Relaxed structures from a DFT study of F on O's site next to Hf on Al's site in Al2O3 (R-3c)

They can include metastable forms and reference structures, such as a clean host or a free molecule. Learned potentials proposed many of the starting structures, and made any amorphous part.

A periodic cell (Al75FHfO113, charge +1, net moment 1 μB), relaxed in HSE06:
190
Lattice="4.7529 10.9763 -4.3267 7.1293 -9.6043 -4.3267 -11.8822 -1.372 -4.3267" pbc="T T T"
O -0.734 -1.462 -11.913
O 1.654 0.127 -11.908
O -0.914 1.378 -11.895
Al 0.007 0.021 -11.061
Al -0.048 -2.69 -10.649
Al -2.38 1.371 -10.558
Al 2.376 1.393 -10.589
O 0.824 -4.109 -9.937
O -1.705 -5.373 -9.767
O 3.068 -2.787 -9.824
O 0.718 -1.244 -9.753
O -3.838 -4.11 -9.734
O -1.657 -2.85 -9.739
O -4.03 -1.264 -9.726
O 5.473 -1.267 -9.734
O -1.456 0.006 -9.728
O 3.303 0.03 -9.749
O 5.483 1.243 -9.723
O -4.029 1.255 -9.725
O 0.728 1.273 -9.744
O -1.647 2.858 -9.733
O 3.109 2.867 -9.74
O -3.832 4.116 -9.74
O 0.922 4.119 -9.738
O -1.649 5.377 -9.739
Al -0.093 -5.465 -9.042
Al -4.742 -5.486 -8.886
Al -2.382 -1.363 -8.892
Al 7.123 -1.39 -8.887
Al 2.368 -1.286 -8.923
Al -4.756 2.745 -8.905
Al 4.746 2.715 -8.866
Al -0.001 2.75 -8.897
Al -2.379 6.864 -8.91
Al -4.747 -8.228 -8.415
Al -2.385 -4.098 -8.422
Hf 2.269 -4.119 -8.382
Al -4.762 0.001 -8.405
Al -0.011 0.012 -8.414
Al 4.761 -0.01 -8.41
Al 9.498 -0.005 -8.415
Al -2.376 4.113 -8.418
Al 2.37 4.114 -8.406
Al -4.75 8.256 -8.439
O -0.914 -9.589 -7.575
O -3.095 -8.332 -7.58
O -5.47 -6.748 -7.568
O -0.693 -6.717 -7.567
O -3.28 -5.478 -7.574
O -5.474 -4.227 -7.565
O -0.648 -4.247 -7.604
O -3.099 -2.635 -7.564
O 6.408 -2.637 -7.568
O -5.675 -1.373 -7.564
O -0.943 -1.357 -7.566
O 3.813 -1.388 -7.587
O 8.578 -1.371 -7.573
O -3.116 -0.11 -7.566
O 1.65 -0.063 -7.586
O 6.399 -0.121 -7.563
O -5.489 1.487 -7.565
O -0.731 1.488 -7.572
O 4.027 1.475 -7.567
O 8.788 1.47 -7.551
O -3.298 2.734 -7.584
O 1.452 2.752 -7.573
O -5.481 4.002 -7.601
O -0.733 4.005 -7.572
O 4.018 3.997 -7.565
O -7.896 5.618 -7.623
O -3.11 5.606 -7.592
O 1.645 5.601 -7.57
O -5.691 6.89 -7.64
O -0.926 6.856 -7.573
O -3.101 8.132 -7.594
O 4.145 -4.279 -7.516
O 1.542 -2.474 -7.541
O 6.208 2.725 -7.536
O 8.783 3.991 -7.549
F 1.555 -5.735 -7.256
Al 9.485 -2.743 -6.756
Al -4.781 5.521 -6.842
Al -7.121 -6.861 -6.727
Al -2.384 -6.858 -6.735
Al -4.755 -2.745 -6.726
Al -0.063 -2.714 -6.692
Al 4.774 -2.738 -6.714
Al -7.137 1.371 -6.731
Al -2.376 1.371 -6.734
Al 2.376 1.391 -6.73
Al 7.135 1.358 -6.715
Al -0.004 5.484 -6.731
Al 4.745 5.482 -6.73
Al -2.387 9.606 -6.737
Al 2.506 -7.052 -6.574
Al -9.529 2.73 -6.274
Al -4.742 2.729 -6.276
Al 0.002 2.739 -6.255
Al -2.375 6.866 -6.271
Al 7.131 6.861 -6.251
Al 2.37 -9.681 -6.237
Al -0.049 -5.553 -6.162
Al -4.754 -5.486 -6.245
Al 4.797 -5.498 -6.219
Al -7.125 -1.366 -6.247
Al -2.396 -1.36 -6.248
Al 7.129 -1.371 -6.245
Al 2.364 -1.341 -6.236
Al 4.757 2.737 -6.235
Al 2.368 6.855 -6.248
O -3.98 4.193 -5.458
O 5.683 -6.879 -5.396
O 3.141 -5.652 -5.367
O -1.67 -5.597 -5.397
O 7.855 -5.602 -5.408
O -8.776 -3.999 -5.427
O -4.028 -4.005 -5.405
O 0.75 -4.042 -5.449
O 5.496 -4.004 -5.383
O -1.46 -2.753 -5.413
O 3.284 -2.762 -5.437
O -6.207 -2.742 -5.411
O -8.774 -1.474 -5.417
O -4.029 -1.486 -5.403
O 0.716 -1.486 -5.385
O 5.475 -1.487 -5.409
O -6.398 0.126 -5.399
O -1.651 0.106 -5.404
O 3.106 0.115 -5.407
O -8.575 1.394 -5.406
O -3.832 1.367 -5.404
O 0.922 1.372 -5.409
O 5.671 1.365 -5.394
O -1.641 2.615 -5.408
O 3.104 2.631 -5.406
O -6.384 2.658 -5.389
O 0.723 4.223 -5.415
O 5.476 4.226 -5.41
O -1.465 5.486 -5.408
O 3.292 5.483 -5.419
O 0.722 6.741 -5.409
O 5.477 6.747 -5.425
O 3.102 8.343 -5.425
O 0.924 9.574 -5.402
O 3.122 -8.21 -5.346
O 0.93 -6.907 -5.339
Al -2.392 -4.111 -4.552
Al 2.391 -4.137 -4.558
Al -9.495 0.011 -4.575
Al -4.749 -0.005 -4.56
Al 0 0.004 -4.561
Al 4.753 -0.004 -4.56
Al -2.326 4.085 -4.563
Al 2.371 4.115 -4.578
Al 4.752 8.238 -4.609
Al 4.781 -8.255 -4.533
Al -4.758 -2.751 -4.086
Al 4.762 -2.75 -4.079
Al 0.004 -2.741 -4.069
Al -2.372 1.348 -4.09
Al -7.11 1.383 -4.073
Al 2.379 1.369 -4.088
Al -0.001 5.48 -4.089
Al 4.74 5.495 -4.101
Al 2.37 -6.876 -4.008
O -0.918 -4.121 -3.259
O 1.653 -2.865 -3.259
O 4.025 -1.264 -3.255
O 1.458 0 -3.252
O 1.641 5.369 -3.258
O 1.647 -5.378 -3.236
O 3.834 -4.12 -3.248
O -3.106 -2.86 -3.247
O -5.484 -1.274 -3.24
O -0.73 -1.265 -3.244
O -3.298 -0.016 -3.238
O -5.464 1.239 -3.212
O -0.727 1.248 -3.243
O 4.025 1.26 -3.24
O -3.097 2.823 -3.224
O 1.656 2.849 -3.246
O -0.888 4.082 -3.249
O 3.833 4.124 -3.241
Al -2.368 -1.382 -2.403
Al 2.378 -1.371 -2.419
Al 0.012 2.723 -2.403
Al 0 0 -1.925
O 0.923 -1.365 -1.107
O -1.646 -0.12 -1.078
O 0.737 1.484 -1.086

A periodic cell (Al75FHfO113), relaxed in HSE06:
190
Lattice="4.7529 10.9763 -4.3267 7.1293 -9.6043 -4.3267 -11.8822 -1.372 -4.3267" pbc="T T T"
O -0.725 -1.467 -11.905
O 1.646 0.117 -11.904
O -0.919 1.376 -11.898
Al 0.001 0.001 -11.057
Al 0.011 -2.743 -10.579
Al -2.374 1.374 -10.577
Al 2.381 1.373 -10.568
O -1.647 -5.351 -9.708
O -3.841 -4.092 -9.709
O 0.93 -4.118 -9.735
O 3.104 -2.853 -9.738
O -1.646 -2.844 -9.736
O -4.027 -1.255 -9.732
O 0.726 -1.26 -9.744
O 5.476 -1.246 -9.742
O -1.454 0 -9.741
O 3.294 -0.003 -9.739
O -4.014 1.256 -9.74
O 0.729 1.261 -9.737
O 5.479 1.262 -9.741
O -1.648 2.853 -9.741
O 3.102 2.857 -9.725
O -3.816 4.116 -9.74
O 0.922 4.117 -9.726
O -1.651 5.381 -9.728
Al -4.778 -5.452 -8.865
Al 0.018 -5.485 -8.886
Al -2.377 -1.368 -8.897
Al 2.374 -1.375 -8.907
Al 7.13 -1.341 -8.903
Al -4.732 2.735 -8.899
Al -0.007 2.744 -8.898
Al 4.753 2.737 -8.893
Al -2.372 6.863 -8.892
Al -4.767 -8.215 -8.364
Al -2.379 -4.109 -8.403
Al 2.381 -4.122 -8.413
Al -4.739 0 -8.415
Al -0.004 -0.006 -8.42
Al 4.75 -0.008 -8.42
Al 9.508 0.022 -8.418
Al -2.377 4.121 -8.411
Al 2.376 4.117 -8.396
Al -4.749 8.233 -8.411
O -0.919 -9.611 -7.553
O -3.105 -8.341 -7.561
O -0.73 -6.746 -7.559
O -3.3 -5.485 -7.559
O 1.457 -5.487 -7.564
O -5.491 -4.222 -7.561
O -0.728 -4.229 -7.567
O 4.024 -4.229 -7.563
O -3.107 -2.631 -7.567
O 1.643 -2.647 -7.578
O 6.355 -2.581 -7.579
O -5.674 -1.371 -7.575
O -0.921 -1.377 -7.578
O 3.824 -1.385 -7.586
O 8.571 -1.303 -7.563
O -3.098 -0.12 -7.576
O 1.654 -0.138 -7.605
O 6.39 -0.092 -7.573
O -5.433 1.472 -7.563
O -0.739 1.479 -7.589
O 4.025 1.472 -7.59
O 8.78 1.498 -7.575
O -3.276 2.74 -7.572
O 1.452 2.742 -7.57
O 6.207 2.735 -7.581
O -7.696 2.792 -7.631
O -5.396 4.034 -7.583
O -0.735 4.002 -7.585
O 8.774 4.007 -7.571
O -7.833 5.631 -7.56
O -3.095 5.611 -7.572
O 1.653 5.595 -7.553
O -5.662 6.875 -7.565
O -0.93 6.862 -7.583
O -3.105 8.127 -7.573
O -5.497 -6.738 -7.538
O 4.015 3.995 -7.548
Al 2.371 1.345 -6.787
Al -7.136 -6.861 -6.718
Al -2.377 -6.855 -6.707
Al 2.375 -6.86 -6.725
Al -0.009 -2.752 -6.733
Al -4.757 -2.743 -6.723
Al 4.74 -2.734 -6.725
Al 9.501 -2.678 -6.73
Al -7.091 1.379 -6.721
Al -2.38 1.362 -6.734
Al 7.134 1.375 -6.733
Al -4.729 5.505 -6.725
Al -0.013 5.487 -6.738
Al 4.762 5.497 -6.733
Al -2.374 9.606 -6.728
Al 2.371 -9.599 -6.255
Al -2.383 -1.384 -6.257
Al 2.364 -1.417 -6.277
Al 7.125 -1.362 -6.256
Al -0.014 2.717 -6.266
Al 4.766 2.738 -6.251
Al -4.739 2.751 -6.252
Al -2.381 6.876 -6.257
Al 7.152 6.862 -6.256
Al -4.758 -5.489 -6.232
Al -0.003 -5.49 -6.244
Al 4.731 -5.469 -6.244
Al -7.135 -1.373 -6.247
Al 2.374 6.876 -6.242
Al -9.531 2.722 -5.99
O 0.909 1.255 -5.522
O 5.541 4.242 -5.471
O 0.677 6.794 -5.475
O 3.099 -8.118 -5.409
O 0.915 -6.862 -5.403
O 5.644 -6.855 -5.393
O -1.65 -5.602 -5.397
O 3.097 -5.601 -5.406
O -8.769 -3.999 -5.411
O -4.026 -4.007 -5.401
O 0.725 -4.012 -5.41
O 5.472 -3.997 -5.4
O -1.46 -2.751 -5.416
O 3.293 -2.76 -5.412
O -6.209 -2.741 -5.41
O -8.783 -1.485 -5.407
O -4.028 -1.488 -5.413
O 0.72 -1.509 -5.422
O 5.486 -1.492 -5.404
O 3.143 0.014 -5.437
O -6.392 0.104 -5.414
O -1.667 0.096 -5.417
O -3.831 1.369 -5.406
O 5.683 1.371 -5.405
O 3.122 2.478 -5.405
O -6.37 2.63 -5.375
O -1.651 2.613 -5.403
O -4.016 4.229 -5.399
O 0.603 4.226 -5.409
O -1.501 5.508 -5.4
O 3.395 5.604 -5.394
O 5.536 6.794 -5.405
O 3.099 8.365 -5.408
O 0.92 9.624 -5.416
O 7.787 -5.599 -5.321
O -8.539 1.347 -5.334
Al 4.738 -8.232 -4.562
Al -2.375 -4.115 -4.56
Al 2.368 -4.123 -4.566
Al -4.752 -0.007 -4.572
Al -0.036 -0.034 -4.591
Al 4.798 -0.019 -4.569
Al -2.379 4.102 -4.565
Al 4.749 8.257 -4.566
Al -9.505 -0.016 -4.549
Hf 2.388 4.105 -4.278
Al 2.418 1.134 -4.201
Al 2.371 -6.861 -4.082
Al 0.002 -2.755 -4.092
Al -4.753 -2.745 -4.083
Al 4.741 -2.746 -4.083
Al -7.117 1.367 -4.062
Al -2.396 1.363 -4.089
Al -0.095 5.567 -4.113
Al 4.878 5.574 -4.113
F 1.277 2.396 -3.548
O 1.513 5.701 -3.351
O 1.652 -5.37 -3.256
O -0.916 -4.112 -3.256
O -3.1 -2.851 -3.254
O 1.653 -2.863 -3.251
O -0.738 -1.275 -3.253
O 1.445 -0.072 -3.27
O 3.833 -4.117 -3.243
O -5.483 -1.262 -3.25
O 4.026 -1.263 -3.241
O -3.309 -0.005 -3.25
O -0.781 1.224 -3.226
O -5.477 1.257 -3.236
O 4 1.253 -3.241
O -3.107 2.856 -3.243
O -0.92 4.123 -3.225
Al -2.384 -1.369 -2.408
Al 2.377 -1.398 -2.394
Al -0.097 2.726 -2.338
Al -0.009 -0.011 -1.936
O 0.921 -1.364 -1.083
O -1.649 -0.103 -1.079
O 0.735 1.501 -1.109

A periodic cell (Al75FHfO113, charge -1, net moment 1 μB), relaxed in HSE06:
190
Lattice="4.7529 10.9763 -4.3267 7.1293 -9.6043 -4.3267 -11.8822 -1.372 -4.3267" pbc="T T T"
O -0.726 -1.487 -11.902
O 1.638 0.096 -11.906
O -0.925 1.359 -11.901
Al -0.006 -0.003 -11.06
Al 0.007 -2.738 -10.578
Al -2.378 1.365 -10.57
Al 2.364 1.365 -10.578
O 0.942 -4.089 -9.758
O 3.115 -2.827 -9.751
O 0.721 -1.238 -9.756
O -1.613 -5.373 -9.714
O -3.816 -4.12 -9.73
O -1.639 -2.85 -9.731
O -4.022 -1.265 -9.728
O 5.485 -1.258 -9.733
O -1.461 -0.001 -9.729
O 3.296 0.005 -9.741
O -4.026 1.25 -9.727
O 0.717 1.262 -9.739
O 5.465 1.265 -9.732
O 3.072 2.843 -9.712
O -1.652 2.853 -9.729
O -3.834 4.114 -9.733
O 0.891 4.11 -9.736
O -1.652 5.375 -9.736
Al -4.74 -5.489 -8.887
Al -2.374 -1.376 -8.886
Al 7.137 -1.37 -8.888
Al 2.365 -1.345 -8.905
Al -4.75 2.738 -8.891
Al -0.012 2.739 -8.892
Al 4.72 2.737 -8.861
Al -2.382 6.858 -8.9
Al 0.103 -5.517 -8.818
Al 2.411 -4.07 -8.453
Al -4.77 -8.242 -8.418
Al -2.362 -4.128 -8.412
Al -4.753 -0.006 -8.412
Al -0.002 0.004 -8.415
Al 4.759 0.002 -8.415
Al 9.51 -0.004 -8.409
Al -2.377 4.116 -8.417
Al 2.358 4.123 -8.403
Al -4.752 8.226 -8.423
O 4.203 -4.176 -7.672
O -0.953 -9.629 -7.58
O -3.144 -8.377 -7.565
O -5.492 -6.754 -7.575
O -0.863 -6.827 -7.578
O -3.319 -5.486 -7.563
O -5.487 -4.226 -7.571
O -3.11 -2.632 -7.574
O 6.44 -2.615 -7.571
O 1.606 -2.511 -7.635
O -5.675 -1.381 -7.579
O -0.933 -1.356 -7.565
O 3.84 -1.357 -7.574
O 8.602 -1.371 -7.562
O -3.111 -0.107 -7.561
O 1.651 -0.064 -7.583
O 6.409 -0.108 -7.573
O -5.475 1.475 -7.581
O -0.729 1.484 -7.577
O 4.025 1.48 -7.566
O 8.785 1.462 -7.553
O -3.297 2.739 -7.58
O 1.447 2.751 -7.566
O -5.479 4.002 -7.575
O -0.727 4.007 -7.576
O -7.848 5.602 -7.573
O -3.099 5.611 -7.59
O 1.634 5.606 -7.565
O -5.669 6.863 -7.587
O -0.921 6.863 -7.578
O -3.103 8.123 -7.578
O -0.756 -4.196 -7.531
O 6.198 2.734 -7.54
O 3.993 3.999 -7.537
O 8.786 3.968 -7.527
Hf 2.19 -6.625 -6.904
F 2.185 -4.52 -6.765
Al -7.125 1.354 -6.75
Al -7.139 -6.865 -6.733
Al -2.445 -6.893 -6.726
Al -4.757 -2.746 -6.735
Al -0.006 -2.721 -6.713
Al 4.782 -2.727 -6.746
Al 9.53 -2.746 -6.715
Al -2.374 1.382 -6.734
Al 2.378 1.383 -6.728
Al 7.133 1.366 -6.724
Al -4.747 5.494 -6.747
Al 0.001 5.492 -6.731
Al 4.751 5.486 -6.728
Al -2.382 9.605 -6.734
Al -4.769 -5.482 -6.25
Al 4.831 -5.48 -6.254
Al -7.14 -1.388 -6.263
Al 2.374 -1.361 -6.271
Al 0.013 2.75 -6.255
Al -2.366 6.867 -6.259
Al 7.128 6.858 -6.269
Al 2.371 -9.603 -6.233
Al -0.129 -5.474 -6.232
Al -2.391 -1.363 -6.248
Al 7.15 -1.375 -6.248
Al 4.757 2.742 -6.235
Al -9.482 2.755 -6.23
Al -4.76 2.757 -6.244
Al 2.381 6.86 -6.238
O -6.433 2.581 -5.457
O -3.962 4.256 -5.478
O 5.699 -6.877 -5.41
O -1.721 -5.6 -5.388
O 7.876 -5.605 -5.394
O -8.782 -4.006 -5.412
O -4.04 -3.999 -5.406
O 5.506 -3.993 -5.407
O -6.217 -2.75 -5.415
O -1.495 -2.713 -5.388
O 3.308 -2.727 -5.41
O -8.788 -1.495 -5.418
O -4.04 -1.479 -5.41
O 0.724 -1.471 -5.412
O 5.494 -1.482 -5.415
O -6.422 0.08 -5.433
O -1.654 0.121 -5.406
O 3.104 0.111 -5.414
O -8.61 1.337 -5.426
O -3.841 1.388 -5.39
O 0.924 1.376 -5.408
O 5.673 1.363 -5.404
O -1.625 2.634 -5.435
O 3.108 2.626 -5.404
O 0.749 4.23 -5.411
O 5.481 4.225 -5.4
O -1.41 5.5 -5.442
O 3.3 5.487 -5.396
O 5.481 6.747 -5.409
O 0.744 6.756 -5.4
O 3.104 8.347 -5.405
O 0.921 9.597 -5.407
O 3.087 -8.18 -5.35
O 0.826 -6.822 -5.283
O 0.604 -3.982 -5.305
O 3.255 -5.665 -5.234
Al 4.741 -8.241 -4.563
Al -2.4 -4.097 -4.551
Al 2.361 -4.129 -4.614
Al -9.531 -0.024 -4.57
Al -4.782 -0.01 -4.574
Al 0.003 0.002 -4.571
Al 4.753 -0.009 -4.575
Al -2.32 4.141 -4.596
Al 2.387 4.11 -4.556
Al 4.755 8.229 -4.569
Al 2.39 -6.891 -4.062
Al 4.746 -2.752 -4.092
Al -4.764 -2.745 -4.088
Al -0.021 -2.745 -4.063
Al -7.21 1.351 -4.121
Al -2.358 1.377 -4.096
Al 2.378 1.365 -4.091
Al 0.036 5.5 -4.082
Al 4.755 5.487 -4.084
O 4.023 -1.263 -3.251
O 1.455 -0.006 -3.251
O -5.573 1.166 -3.286
O 4.024 1.248 -3.259
O -0.715 1.255 -3.252
O -2.962 2.916 -3.298
O 1.65 -5.381 -3.231
O -0.95 -4.114 -3.214
O 3.834 -4.102 -3.227
O 1.644 -2.853 -3.244
O -3.119 -2.848 -3.24
O -5.485 -1.282 -3.239
O -0.739 -1.256 -3.241
O -3.312 0.02 -3.242
O 1.668 2.849 -3.246
O -0.831 4.123 -3.239
O 3.836 4.108 -3.25
O 1.676 5.38 -3.233
Al -2.391 -1.365 -2.4
Al 2.371 -1.38 -2.411
Al 0.033 2.734 -2.408
Al -0.007 -0.008 -1.929
O 0.914 -1.376 -1.09
O -1.652 -0.115 -1.082
O 0.726 1.469 -1.091

A periodic cell (Al75FHfO113, charge +1, net moment 1 μB), relaxed in DD-r2SCAN (32.2% exact exchange):
190
Lattice="4.7188 10.8976 -4.2966 7.0782 -9.5354 -4.2966 -11.797 -1.3622 -4.2966" pbc="T T T"
O -0.729 -1.453 -11.828
O 1.642 0.123 -11.823
O -0.908 1.368 -11.811
Al 0.006 0.019 -10.982
Al -0.045 -2.676 -10.57
Al -2.362 1.361 -10.485
Al 2.359 1.382 -10.514
O 0.813 -4.09 -9.856
O 3.049 -2.763 -9.752
O -1.697 -5.336 -9.697
O -3.811 -4.08 -9.664
O -1.644 -2.831 -9.669
O -4 -1.255 -9.657
O 5.436 -1.258 -9.664
O 0.713 -1.236 -9.684
O -1.447 0.006 -9.659
O 3.279 0.03 -9.679
O -4 1.247 -9.657
O 5.444 1.235 -9.654
O 0.723 1.265 -9.675
O -1.635 2.837 -9.664
O 3.087 2.845 -9.67
O -3.805 4.087 -9.672
O 0.914 4.09 -9.669
O -1.638 5.339 -9.67
Al -0.1 -5.431 -8.974
Al 2.351 -1.276 -8.858
Al -4.708 -5.448 -8.822
Al -2.365 -1.353 -8.828
Al 7.073 -1.38 -8.823
Al -4.722 2.725 -8.84
Al -0.001 2.73 -8.832
Al 4.711 2.695 -8.803
Al -2.362 6.815 -8.844
Al -4.713 -8.17 -8.355
Al -2.369 -4.069 -8.364
Al -0.01 0.012 -8.354
Al 4.727 -0.009 -8.351
Al 9.431 -0.005 -8.356
Al -2.359 4.084 -8.358
Al -4.717 8.193 -8.377
Hf 2.254 -4.085 -8.306
Al -4.727 0.002 -8.345
Al 2.353 4.085 -8.347
O -0.634 -4.22 -7.554
O -7.839 5.575 -7.567
O -5.649 6.836 -7.579
O -0.907 -9.521 -7.52
O -3.074 -8.273 -7.525
O -5.431 -6.7 -7.513
O -0.695 -6.672 -7.515
O -3.256 -5.438 -7.519
O -5.435 -4.196 -7.51
O 4.13 -4.247 -7.464
O -3.076 -2.617 -7.51
O 6.364 -2.618 -7.514
O 1.526 -2.444 -7.487
O -5.634 -1.363 -7.51
O 3.788 -1.377 -7.533
O 8.518 -1.361 -7.518
O -0.937 -1.347 -7.512
O -3.094 -0.109 -7.511
O 1.638 -0.057 -7.532
O 6.354 -0.118 -7.509
O -5.45 1.476 -7.509
O -0.726 1.477 -7.519
O 3.998 1.465 -7.513
O 8.724 1.46 -7.498
O -3.273 2.714 -7.53
O 1.442 2.733 -7.518
O 6.164 2.706 -7.483
O -5.441 3.974 -7.545
O -0.728 3.977 -7.518
O 3.989 3.969 -7.512
O 8.719 3.965 -7.498
O -3.088 5.565 -7.537
O 1.634 5.56 -7.516
O -0.918 6.807 -7.519
O -3.079 8.074 -7.54
F 1.521 -5.713 -7.228
Al -4.743 5.478 -6.78
Al -7.07 -6.812 -6.679
Al -2.369 -6.81 -6.686
Al -4.721 -2.726 -6.677
Al 4.742 -2.717 -6.666
Al 9.417 -2.724 -6.707
Al 7.083 1.348 -6.666
Al -7.086 1.36 -6.682
Al -2.358 1.361 -6.685
Al 2.36 1.383 -6.681
Al -0.004 5.445 -6.682
Al 4.712 5.443 -6.681
Al -2.37 9.536 -6.687
Al -0.062 -2.693 -6.644
Al 2.484 -6.998 -6.531
Al 2.353 -9.609 -6.193
Al 4.764 -5.458 -6.178
Al -4.721 -5.446 -6.201
Al -7.074 -1.357 -6.203
Al -2.378 -1.351 -6.203
Al 7.079 -1.36 -6.201
Al 2.346 -1.328 -6.192
Al -9.462 2.709 -6.23
Al -4.707 2.71 -6.23
Al 0.002 2.72 -6.211
Al 4.723 2.717 -6.191
Al -2.357 6.817 -6.226
Al 2.352 6.806 -6.204
Al 7.08 6.811 -6.207
Al -0.049 -5.515 -6.12
O 5.64 -6.829 -5.358
O -1.658 -5.556 -5.36
O 7.799 -5.563 -5.369
O -8.713 -3.972 -5.387
O -3.998 -3.976 -5.366
O 0.749 -4.015 -5.417
O -6.164 -2.722 -5.372
O -1.449 -2.735 -5.376
O 3.26 -2.743 -5.4
O -8.711 -1.464 -5.378
O -3.999 -1.475 -5.364
O 5.437 -1.476 -5.37
O -6.351 0.124 -5.36
O -1.639 0.104 -5.365
O 3.085 0.114 -5.367
O -8.513 1.383 -5.367
O -3.806 1.357 -5.365
O 0.915 1.363 -5.368
O 5.63 1.355 -5.355
O -1.629 2.596 -5.369
O 3.083 2.614 -5.367
O -3.951 4.164 -5.418
O 0.72 4.192 -5.377
O 5.438 4.195 -5.371
O -1.453 5.447 -5.37
O 3.269 5.444 -5.38
O 0.719 6.693 -5.37
O 5.438 6.699 -5.386
O 3.08 8.282 -5.385
O 0.917 9.506 -5.363
O 3.099 -8.148 -5.31
O 0.921 -6.857 -5.303
O 3.112 -5.608 -5.34
O 5.458 -3.976 -5.343
O 0.711 -1.474 -5.344
O -6.335 2.642 -5.344
Al 4.717 8.178 -4.572
Al 4.745 -8.195 -4.501
Al -2.375 -4.082 -4.518
Al 2.374 -4.107 -4.525
Al -9.427 0.009 -4.54
Al -4.715 -0.005 -4.526
Al -0.001 0.005 -4.526
Al 4.719 -0.004 -4.526
Al -2.309 4.057 -4.531
Al 2.355 4.086 -4.544
Al -4.724 -2.732 -4.057
Al 4.728 -2.731 -4.051
Al -2.356 1.34 -4.061
Al 2.362 1.359 -4.059
Al -0.001 5.44 -4.06
Al 4.707 5.455 -4.071
Al 2.352 -6.827 -3.983
Al 0.004 -2.72 -4.04
Al -7.06 1.37 -4.043
O 1.635 -5.34 -3.214
O -0.909 -4.092 -3.236
O 3.807 -4.092 -3.226
O -3.084 -2.839 -3.224
O 1.641 -2.844 -3.235
O -5.445 -1.265 -3.216
O -0.725 -1.257 -3.219
O 3.996 -1.257 -3.231
O -3.273 -0.015 -3.213
O 1.448 0 -3.227
O -5.427 1.229 -3.188
O -0.722 1.24 -3.218
O 3.996 1.251 -3.216
O -3.078 2.804 -3.203
O 1.645 2.828 -3.222
O -0.878 4.05 -3.226
O 3.807 4.095 -3.216
O 1.629 5.331 -3.234
Al -2.352 -1.372 -2.383
Al 2.361 -1.362 -2.398
Al 0.012 2.702 -2.384
Al 0 -0.001 -1.91
O 0.916 -1.357 -1.096
O -1.634 -0.119 -1.069
O 0.731 1.472 -1.076
